Computed values

Task: estimate the scalar-relativistic Hartree-Fock result for an isolated neutral Be–Nb atom pair (lowest-lying state found, measured from the free-atom dissociation limit) (remark: not checked against measurements).
Answer: interaction energy at a separation of 1.4 Å 8.539 eV, interaction energy at a separation of 1.5 Å 5.937 eV, interaction energy at a separation of 1.6 Å 4.032 eV, interaction energy at a separation of 1.8 Å 1.699 eV, interaction energy at a separation of 2 Å 0.566 eV and interaction energy at a separation of 2.2 Å 0.118 eV

Q: What does scalar-relativistic r²SCAN give for an isolated neutral Hf–W atom pair (lowest-lying state found, measured from the free-atom dissociation limit) (remark: not checked against measurements; lacks spin-orbit coupling, which matters here)?
A: The interaction energy at a separation of 1.8 Å is 0.921 eV, the interaction energy at a separation of 2 Å is -2.163 eV and the interaction energy at a separation of 2.2 Å is -2.918 eV.

Q: What does scalar-relativistic PBE0 give for an isolated pair of neutral Mg and Mn atoms (lowest electronic state found, relative to the separate atoms) (remark: not checked against measurements)?
A: The interaction energy at a separation of 1.6 Å is 7.018 eV, the interaction energy at a separation of 1.8 Å is 3.993 eV, the interaction energy at a separation of 2 Å is 2.240 eV, the interaction energy at a separation of 2.2 Å is 1.307 eV, the interaction energy at a separation of 2.4 Å is 0.858 eV and the interaction energy at a separation of 2.6 Å is 0.378 eV.

Q: What does scalar-relativistic MP2 give for an isolated neutral Cr–Cu atom pair (lowest-lying state found, measured from the free-atom dissociation limit) (remark: not checked against measurements)?
A: The interaction energy at a separation of 0.6 Å is 597.0 eV, the interaction energy at a separation of 0.7 Å is 334.6 eV, the interaction energy at a separation of 0.8 Å is 198.9 eV, the interaction energy at a separation of 0.9 Å is 121.5 eV, the interaction energy at a separation of 1.2 Å is 29.06 eV and the interaction energy at a separation of 1.3 Å is 18.56 eV.

Task: estimate the scalar-relativistic PBE0 result for an isolated neutral Ru–Hg atom pair (lowest-lying state found, measured from the free-atom dissociation limit) (remark: not checked against measurements).
Answer: interaction energy at a separation of 1.5 Å 33.92 eV, interaction energy at a separation of 1.6 Å 22.68 eV, interaction energy at a separation of 1.8 Å 9.652 eV, interaction energy at a separation of 2 Å 3.762 eV, interaction energy at a separation of 2.2 Å 1.332 eV and interaction energy at a separation of 2.4 Å 0.198 eV

Q: What does scalar-relativistic CCSD(T) give for an isolated neutral K–Pt atom pair (lowest-lying state found, measured from the free-atom dissociation limit) (remark: not checked against measurements; lacks spin-orbit coupling, which matters here)?
A: The interaction energy at a separation of 1 Å is 145.2 eV, the interaction energy at a separation of 1.1 Å is 91.56 eV, the interaction energy at a separation of 1.2 Å is 58.07 eV, the interaction energy at a separation of 1.3 Å is 36.53 eV, the interaction energy at a separation of 1.4 Å is 22.55 eV and the interaction energy at a separation of 1.5 Å is 13.51 eV.

Q: What does scalar-relativistic PBE0 give for an isolated neutral Sr–Zr atom pair (lowest-lying state found, measured from the free-atom dissociation limit) (remark: not checked against measurements)?
A: The interaction energy at a separation of 1.3 Å is 60.47 eV, the interaction energy at a separation of 1.4 Å is 40.55 eV, the interaction energy at a separation of 1.5 Å is 27.21 eV, the interaction energy at a separation of 1.6 Å is 18.18 eV, the interaction energy at a separation of 1.8 Å is 7.983 eV and the interaction energy at a separation of 2 Å is 3.456 eV.

Q: What does scalar-relativistic LDA give for an isolated neutral P–K atom pair (lowest-lying state found, measured from the free-atom dissociation limit) (remark: not checked against measurements)?
A: The interaction energy at a separation of 1.6 Å is 5.638 eV, the interaction energy at a separation of 1.8 Å is 2.335 eV, the interaction energy at a separation of 2 Å is 0.831 eV, the interaction energy at a separation of 2.2 Å is -0.232 eV, the interaction energy at a separation of 2.4 Å is -0.972 eV and the interaction energy at a separation of 2.6 Å is -1.394 eV.

Task: estimate the scalar-relativistic r²SCAN result for an isolated neutral Be–Si atom pair (lowest-lying state found, measured from the free-atom dissociation limit) (remark: not checked against measurements).
Answer: interaction energy at a separation of 0.25 Å 930.6 eV, interaction energy at a separation of 0.3 Å 658.5 eV, interaction energy at a separation of 0.35 Å 474.5 eV, interaction energy at a separation of 0.4 Å 346.1 eV, interaction energy at a separation of 0.45 Å 255.3 eV and interaction energy at a separation of 0.5 Å 190.9 eV

Q: What does scalar-relativistic CCSD(T) give for an isolated neutral S–Rb atom pair (lowest-lying state found, measured from the free-atom dissociation limit) (remark: not checked against measurements)?
A: The interaction energy at a separation of 0.5 Å is 1181.8 eV, the interaction energy at a separation of 0.6 Å is 666.5 eV, the interaction energy at a separation of 0.7 Å is 412.4 eV, the interaction energy at a separation of 0.8 Å is 272.3 eV, the interaction energy at a separation of 0.9 Å is 183.9 eV and the interaction energy at a separation of 1 Å is 123.9 eV.

Q: What does scalar-relativistic ωB97M-V give for an isolated neutral Mn–Tc atom pair (lowest-lying state found, measured from the free-atom dissociation limit) (remark: not checked against measurements)?
A: The interaction energy at a separation of 0.6 Å is 975.8 eV, the interaction energy at a separation of 0.7 Å is 528.7 eV, the interaction energy at a separation of 0.8 Å is 292.5 eV, the interaction energy at a separation of 0.9 Å is 167.6 eV, the interaction energy at a separation of 1 Å is 98.04 eV and the interaction energy at a separation of 1.1 Å is 57.42 eV.

Q: What does scalar-relativistic ωB97M-V give for an isolated neutral Ar–Cu atom pair (lowest-lying state found, measured from the free-atom dissociation limit) (remark: not checked against measurements)?
A: The interaction energy at a separation of 0.5 Å is 1005.9 eV, the interaction energy at a separation of 0.6 Å is 544.8 eV, the interaction energy at a separation of 0.7 Å is 300.7 eV, the interaction energy at a separation of 0.8 Å is 176.2 eV, the interaction energy at a separation of 0.9 Å is 109.2 eV and the interaction energy at a separation of 1 Å is 70.21 eV.